(0001) surface of β-Si₃N₄ with 6.0 OH and 6.0 NH groups per square nanometre, reaction O-H* + Hf(NMe2)4 → O-Hf(NMe2)3* + HNMe2 (Hf(NMe2)4 = tetrakis(dimethylamido)hafnium) at a full inhibitor layer of (dimethylamino)trimethylsilane (bound by SiMe3(NMe2) + H* → SiC3H9* + C2H7N; 2.0 per nm²), less one molecule per cell,, surface cell area 1.50 nm² by rev-vdW-DF2//r2SCAN+rVV10 (remark: not checked against measurements; the slab has a lower form) → energy of the adsorbed products relative to the separated reactants -2.14 eV, reaction energy from the separated reactants to the separated products -1.77 eV
substitutional chlorine impurity (Cl_O) in low-density (4.75 g cm⁻³) amorphous InGaZnO₄, charge +1, as a chloride ion, with Cl bonded to Ga at 2.26 Å, Zn at 2.42 Å by r²SCAN (remark: a learned potential made the glass) → highest harmonic frequency from a partial Hessian of the defect atoms only 269 cm⁻¹, AIM charge q(Cl) of that atom -0.61 e
a-Ga-Zn-O (cation ratio Ga:Zn = 1:5), Zn atom (bonded to 4 O; 3.81 Å from the defect) at interstitial H (charge -1; as a hydroxyl; nearest metals Zn at 2.5 Å, Zn at 2.6 Å, Zn at 2.7 Å, Zn at 3.0 Å and Zn at 3.0 Å) by r²SCAN (remark: not checked against measurements; a learned potential made the glass; it may ionize in a larger cell; metals trap two of the electrons, and in HSE06 such forms are almost never as stable as charge +1; without the cell's charged background, about 0.2 eV higher per unit of positive charge; with the core hole its sign may differ) → initial-state Zn 1s core-level binding energy shift relative to the Zn average in the defect-free film -0.06 eV, Zn 1s BE shift (initial state only, same atom, defective minus pristine) 0.23 eV
ordered Hf₀.₅Zr₀.₅O₂ (Pc), Hf-site Co, net spin moment: 3 μB for charge -2, 2 μB for charge -3 by HSE (remark: from an extrapolated curve; such barriers missed their lab check, and real ones can be far lower) → electron capture barrier from Marcus theory (initial charge state -2) 0.23 eV
a-Al₂O₃ slab with 7.2 surface OH per nm², butyl(dimethylamino)dimethylsilane adsorbed, lateral cell area 2.22 nm², under 10 Pa of gas by transition-state theory on rev-vdW-DF2//r2SCAN+rVV10 (remark: not checked against measurements; one patch of a glass that a learned potential made; the slab has a lower form) → log10 θ_mol,eq (fractional, non-reactive) at 250 °C -6.2
polar orthorhombic (Pca21) ZrO2 with Mg on 6.25% of the cation sites and compensating vacancies on 3.12% of the O sites, stress-free, one quasi-random Zr30Mg2O62 cell, single domain, axis 1 the long one and 3 along the polarization as counted from fluorite by GGA-PBEsol (remark: not checked against measurements) → stiffness coefficient C44 63 GPa, stiffness coefficient C55 64 GPa, stiffness coefficient C66 87 GPa
aqueous reaction of the OH⁻ ion with B(OH)₂-OSi(OH)₃ (a model cluster for borosilicate glass) that breaks the B–O bond, 1 M etchant, 3 more waters treated explicitly, associative channel by ωB97M-V/SMD//B3LYP-D4 (remark: this method missed its lab check) → G_rel of the reactant complex (RC) at 25 °C, with the infinitely separated reactants set to zero -24.1 kJ mol⁻¹, relative Gibbs energy of TS1 (B-O bond forming and H transfer, 25 °C, separated reactants taken as zero) 16.7 kJ mol⁻¹, Gibbs energy of the addition intermediate at 25 °C measured from the isolated reactants -32.2 kJ mol⁻¹, free energy of the second transition state (B–O bond breaking) relative to the isolated reactants at 25 °C 12.2 kJ mol⁻¹, ΔGPC relative to isolated reactants (T = 25 °C) -28.5 kJ mol⁻¹
the gas-phase dissociation BH2(SiMe3)⁻ → BH2⁻ + SiMe3 by ωB97M-V//ωB97X-D3(BJ) (remark: not checked against measurements; a ground state's spin is unsure) → ΔE of dissociation at 0 K 4.15 eV
a-HfO₂ slab with 6.7 surface OH per nm², reaction [I]* + Hf(NMe2)4 → NMe2* + [I]Hf(NMe2)3 (Hf(NMe2)4 = tetrakis(dimethylamido)hafnium) at a full inhibitor layer of iodoethane (bound by EtI → C2H5* + I*; 1.7 per nm²), less one molecule per cell,, surface cell area 1.19 nm² by ωB97M-V//r2SCAN+rVV10 (remark: not checked against measurements; one patch of a glass that a learned potential made; other bonds change too; the separated products may be too high) → reaction energy from the separated reactants to the separated products -0.62 eV
single Mg adatom on bare α-quartz SiO2(0001), closed by siloxane bridges by transition-state theory on rev-vdW-DF2 (remark: the same calculation in r2SCAN+rVV10 missed its lab check on barriers; the prefactor is assumed, and may be tenfold off; only a scale, as the barrier is under 3 kT) → per-path rate constant for hopping in the lowest-barrier direction at 25 °C 3.6e+12 s⁻¹, per-path rate constant for hopping in the lowest-barrier direction at 100 °C 5e+12 s⁻¹, per-path rate constant for hopping in the lowest-barrier direction at 250 °C 8e+12 s⁻¹, per-path rate constant for hopping in the lowest-barrier direction at 400 °C 1.1e+13 s⁻¹
gas-phase reaction MnCl → Mn + Cl by r2SCAN-D4//PBE0-D3(BJ) → bond dissociation enthalpy at 298 K 399.7 kJ mol⁻¹
Ru(0001) with 1 ML of H in fcc sites, N atom (bonded to 2 H and N) of intact adsorbed N2H4, θ = 0.99 nm⁻² by r2SCAN ΔSCF on r2SCAN+rVV10 geometries → N 1s BE (vs. EF, one-point calibration to experiment) 399.78 eV
the gas-phase dissociative ionization e⁻ + CCl3Br → CCl2Br⁺ + Cl + 2 e⁻ by ωB97M-V//ωB97X-D3(BJ) → Eth (thermochemical, 0 K) 10.84 eV
hydroxylated wz-ZnO(0001) (5.6 μ-OH nm⁻²), surface Zn atom (bonded to 4 O; 1.2 Å below the adsorbate-free surface's top heavy atom; one of 2 alike) beside the adsorbed product of the step OH* + aniline → NHPh* + H2O, θ = 0.92 nm⁻² by r2SCAN on r2SCAN+rVV10 geometries (remark: the slab has an unscreened polarization field; the product may have lower forms) → Q_Bader of Zn (ground state) 1.29 e, atoms-in-molecules (AIM) charge on Zn with the core vacancy present and its charge counted 1.84 e, max–min spread in initial-state Zn 2p3/2 chemical shifts among like atoms 0.12 eV
PtAl (P213), free-standing 0.55 nm diameter [100] nanowire, 8 atoms per repeat, as Al4Pt4 by PBEsol on rescaled r2SCAN geometries (remark: this method missed its lab check on elements' work functions; partly reconstructed from the ideal cut) → electron work function 4.51 eV
amorphous Si2N2O with 1.7 NH2, 3.4 OH and 3.4 NH per nm², reaction N-H* + HfCl4 → N-HfCl3* + HCl, 1.18 nm² cell, gas at 10 Pa by transition-state theory on ωB97M-V//r2SCAN+rVV10 (remark: r2SCAN+rVV10 missed its lab check on sticking probabilities; a lower path may exist; includes a surface proton's move; its edge-sharing tetrahedra may be unusually reactive; one patch of a glass that a learned potential made; the slab has a lower form; with estimated vibrations) → base-10 logarithm of the per-site net rate in s⁻¹ at 150 °C, assuming no competing reactions -7.1, base-10 logarithm of the per-site net rate in s⁻¹ at 250 °C, assuming no competing reactions -3.4, base-10 logarithm of the per-site net rate in s⁻¹ at 350 °C, assuming no competing reactions -0.9, base-10 logarithm of the per-site net rate in s⁻¹ at 450 °C, assuming no competing reactions -0.3
As dangling bond (backed by two Ga) with added H near the interface of Al2O3 on As-terminated GaAs(001), 0.7 Å below the upper Al₂O₃/As-terminated GaAs(001) interface (interface 1), in the GaAs by HISS (remark: one site in one model; a lower structure may be missing; not checked against measurements) → energy required to remove the H atom to a free neutral atom at fixed defect charge 0 2.92 eV, H binding energy Eb (free-atom reference, EF at the GaAs VBM, positive = bound) 1.71 eV, H binding energy relative to the gas-phase atom (positive when bound, EF midway between the VBM and CBM of GaAs) 2.52 eV, H binding energy Eb (free-atom reference, positive if bound, EF at the GaAs CBM) 2.15 eV
hydrogenated amorphous silicon carbonitride (SiCN:H) with 39% H (modelled as Si36N22C28H54), reaction Si-CH3 + HBr → Si-Br + CH4 of one molecule with one Si-CH3 bond, mean over 3 typical bonds by r2SCAN on r2SCAN+rVV10 geometries (remark: the same calculation in r2SCAN+rVV10 missed its lab check on reaction energies; the glass is a bond-switching model) → reaction energy (relative to the gas-phase molecule and pristine glass, by-product in the gas phase, negative if exothermic) -1.19 eV
gas-phase dissociation PMe2(NCO)⁻ (in loosely held pieces) → PMe(NCO) + CH3⁻ by ωB97M-V//ωB97X-D3(BJ) (remark: not checked against measurements; the ion is at best metastable; a dipole-bound anion wouldn't show in this basis) → ΔE of dissociation at 0 K 3.01 eV
plasma-free, thermal ALD of MnP-type RhSi on its own Si-terminated (011) face (indexed with b < a < c), dosing Rh(CH₂CHCH₂)(CO)₂ before SiH₃CH₃, doses: 10 Pa for 2 s then 100 Pa for 10 s, with 5 s purges by a mean-field microkinetic model on optB88-vdW//rev-vdW-DF2 (worse than guessing on published processes) (remark: this model missed its lab check; growth from the precursor alone may be false; the model has no sink for the precursor's carbon, so any that stays limits growth; a dose's limit may be the assumed depth at some temperatures) → lower limit of the ALD temperature window (scanned from 50 to 400 °C) 350 °C
dititanium nitride (Ti₂N) (P4₂/mnm), bound C–vacancy pair, with the vacancy on the Ti site,, C coordinated by 6 Ti and 1 N by r²SCAN (remark: rough, from a coarse k-mesh) → relaxation volume 0.5 Å3
HCOOH* dissociation into HCO* and OH* on O-precovered Mo(110) (10.7 O/nm²), supercell area of 1.12 nm² by harmonic transition-state theory on r2SCAN+rVV10//rev-vdW-DF2 (remark: the same calculation in rev-vdW-DF2 missed its lab check on clean surfaces' barriers; the layer has a lower arrangement that the search missed; the barrier may be far too high, as the path may not begin at the reactant's lowest pose; counts from the reactant's rearranged layer; the top may be too high, as its layer is in a higher form than the reactant's) → log10 of the reverse rate constant in s⁻¹ at 300 °C, per site at unit coverages -9.7
Si(100)-2×1 surface saturated with H–Si–Si–NH₂ dimers, all oriented the same way within a row, Cl atom (bonded to Hf; one of 4 alike) of intact adsorbed HfCl4, θ = 0.85 nm⁻² by r2SCAN+rVV10 → internuclear distance of the chlorine-hafnium bond 2.36 Å, vertical distance above the highest heavy atom of the adsorbate-free surface 3.0 Å
SiH₄ on clean ZrN(100), coverage 0.73 × 10¹⁴ cm⁻², molecular state by r2SCAN+rVV10 (remark: this method missed its lab check; the program warned about an electronic state) → Ead (negative values indicate attraction to the surface) -1.25 eV
clean Ir(111), surface Ir atom (bonded to 9 Ir, and to B of the adsorbate; 0.1 Å above the adsorbate-free surface's top heavy atom) beside reacted BCl3 (split into BCl2 (on Ir) and Cl (on Ir)), θ = 0.98 nm⁻² by r2SCAN ΔSCF on r2SCAN+rVV10 geometries (remark: its lab check passed, but had no case like this; other products may be lower) → Ir 4f7/2 BE (vs. EF, one-point calibration to experiment) 60.58 eV, Ir 4f7/2 binding energy shift relative to the substrate peak -0.23 eV, initial-state contribution to the Ir 4f7/2 core-level shift relative to the substrate peak -0.50 eV, Ir 4f7/2 final-state shift vs. the substrate line 0.27 eV
I atom elimination from CI₃ upon gas-phase electron capture to leave the CI₂⁻ anion by B2GP-PLYP-D3(BJ)//ωB97X-D3(BJ) (remark: not checked against measurements) → Eth (thermochemical, 0 K) -0.21 eV
amorphous Ga-Zn-O (Ga:Zn = 2:1) containing one interstitial O₂ molecule, at a site beside a void where it rests at charge 0 as a triplet O2 molecule, with O bonded to Zn at 2.34 Å, Zn at 2.48 Å, and O bonded to Zn at 2.37 Å by HSE (remark: a learned potential made the glass; not checked against measurements, and a related check on crystals missed; one site in one model; includes a lasting rearrangement of the glass) → (0/2-) level's depth below the conduction band minimum 1.18 eV, (0/-) level's depth below the conduction band minimum 1.61 eV, (-/2-) level's depth below the conduction band minimum 0.76 eV
zeta-niobium pentoxide, Ru at an interstitial site by HSE (remark: a lower state may be missing; a further charge may be stable; this method missed its lab check) → lowest stable defect charge state 0.00 e
Al(C₂H₅)₂I(ads) on Al₃Ta(110) with Al termination by optB88-vdW//rev-vdW-DF2 (remark: the same calculation in rev-vdW-DF2 missed its lab check; some starts fell apart, so it may be short-lived) → adsorption energy, with more negative values meaning stronger binding -1.77 eV, ΔE_form (ref. Al(s), CH₄(g), HI(g), H₂(g)) -0.15 eV
TaO(OH)₂–OTaO(OH)₂ + H2O (aqueous Ta–O cleavage assisted by NH₃, Ta₂O₅ cluster model), 1 M etchant, +3 explicit H2O, hydrolytic cleavage by r2SCAN-D4/SMD//B3LYP-D4 (remark: this method missed its lab check; rough, as its top isn't a saddle; the metal has fewer neighbors than in many solids, so may react far more easily than its film; the metal may hold too few waters; ωB97M-V's barriers on metals are below measured ones; forms with a further bridge, which can be much lower, were left out) → ΔG‡(25 °C, largest rise from reactants or any earlier minimum) 58.9 kJ mol⁻¹, decadic logarithm of the Eyring–Polanyi rate per bond in s⁻¹ at 25 °C with etchant at 1 mol dm⁻³ 2.5
one N₂ molecule on suspended single-layer h-BN with a tetravacancy (one N plus its three neighbors) whose 6 edge atoms are substituted with O, at the saddle point for passage through the sheet by r2SCAN+rVV10 → hole enlargement (displacement away from the guest in the sheet plane, averaged over the nearest atoms) 0.03 Å, maximal single-atom displacement in the host sheet 0.24 Å, strain energy of the sheet 0.07 eV, total magnetic moment μ_tot (spin contribution) 0.00 μ_B
polar orthorhombic ZrO₂ (space group Pca2_1) with 6.25% of the cations replaced by In and 6.25% by Nb, stress-free, one SQS (Zr₂₈In₂Nb₂O₆₄), homogeneous switching, polar layers become spacers and spacers become polar by HSE06 on r2SCAN+rVV10 geometries (remark: another path to the same state is lower) → calculated band gap (at the transition state) 5.15 eV